According to DFT (PBEsol), the band of the symmetric Ge-H stretch of GeH3 bonded to Si (one mode per cell) at the reacting site after the step GeH4(g) → GeH3* + H* (at the two atoms of one dimer (bare Si and bare Si)) on clean Si0.75Ge0.25(001)-2×1 (cell covering 2.4 square nanometres) (remark: not checked against measurements; the product may have lower forms) has an infrared intensity (per cell, field normal to the surface) of 11 km/mol. According to r2SCAN-D4/SMD//B3LYP-D4 with 12 explicit outer waters, the reaction of the [Cu(H2O)4]⁺ cation with the C3H2O4²⁻ dianion in water to produce [Cu(C3H2O4)(H2O)2]⁻ plus 2 H2O (ligand, in any protonation state: malonate) (remark: the same calculation in ωB97M-V/SMD missed its lab check; the method's mean absolute error on like measurements is 1.9 log units) has a log10 of the binding constant at 25 °C of 4.8.